Simulation summary

| crystal | space group | system | method | remark | result | observed |
|---|---|---|---|---|---|---|
| griceite (lithium fluoride) | - | - | SCAN | - | elastic constant C33 143 GPa; elastic constant C44 68.1 GPa; elastic constant C66 68.1 GPa | C44 = 63.2 GPa (single crystal) |
| SeTe4Zn5 | P3m1 | mobile holes (h⁺) | HSE06+SOC | - | highest power factor over relaxation time (with a coefficient of at least 100 microvolt per K, 300 K) 1.4 ×10¹⁰ W/(m K² s); highest power factor over relaxation time (with a coefficient of at least 100 microvolt per K, 600 K) 6.8 ×10¹⁰ W/(m K² s); highest power factor over relaxation time (with a coefficient of at least 100 microvolt per K, 900 K) 16 ×10¹⁰ W/(m K² s) | - |
| K2LiCdF6 | Fm-3m | - | HSE | - | computed band gap 0.25 eV | - |
| tetragonal Pb2ZrTiO6(110) [perovskite (100)]/hexagonal CuScO2(11-20) heterostructure | - | - | r2SCAN+rVV10 with HSE06 band edges | this method missed its lab check | conduction offset (film less substrate) -1.59 eV | - |
| O2RbSm | R-3m | O_i center, in the growth that favours it most | r2SCAN with HSE06 band edges | - | formation energy with Fermi level at valence band top (charge +2) 1.14 eV; formation energy with Fermi level at valence band top (charge +1) 0.86 eV | - |
| AgCuF6Ni | P-31c | at 300 K | r2SCAN+U | - | median free path (heat carriers) 9.2 nm; median speed (heat carriers) 1.8 km/s; median lifetime (heat carriers) 4.8 ps | - |
| double perovskite Ba2O6ScTa | Fm-3m | H_i center, in the growth that favours it most | r2SCAN with HSE06 band edges | - | formation energy with Fermi level in mid gap 0.91 eV | - |
| Sb2TeS2 | R3m | - | r2SCAN+SOC | The undoped crystal's own electrons and holes change the coefficient by 10 μV/K or more up to 10¹⁸ per cm³ at 600 K and up to 10¹⁹ at 900 K, and the second set's often at heavier doping and lower temperature too. Those values hang on the gap, and on giving electrons and holes the same relaxation time. r2SCAN usually makes a gap too narrow. HSE06 gives these bands a gap of 0.70 eV | undoped Seebeck coefficient (a, 600 K) -3 μV/K; undoped Seebeck coefficient (a, 900 K) 1 μV/K | - |